Computed values

We ran r2SCAN on the Mn-Mn pair (Mn on Ru's site) in Ru (P63/mmc) (96-site supercell) (remark: this method missed its lab check on indium's pairs in Cu and Ag; the functionals find different magnetic states; this functional magnetizes the host in some of these cells, perhaps spuriously) and found that its Eb of the most stable configuration found (Eb > 0 for attraction) is 0.097 eV. We ran PBEsol on rescaled r²SCAN geometries on the Ta-F pair (Ta on Cu's site and F on Cu's site) in Cu (Fm-3m) (108-site supercell) (remark: the same calculation in r2SCAN missed its lab check on indium's pairs in Cu and Ag; the interaction reaches far, so further shells and periodic images may matter) and found that its Eb of the most stable configuration found (Eb > 0 for attraction) is 0.580 eV. When the interstitial-substitutional O-P pair (P on the Mo site) in molybdenum (Im-3m) (108 atoms in the defect-free supercell) is calculated with PBEsol on rescaled r²SCAN geometries (remark: not checked against measurements; the interaction reaches far, so further shells and periodic images may matter), the Eb of the most stable configuration found (Eb > 0 for attraction) is 0.773 eV.